When LiNbNCl (P-6m2) is calculated with PBE+D3(BJ), the mean density of states in a window of roughly ±0.2 eV centred on EF is 0.549 states/eV per atom.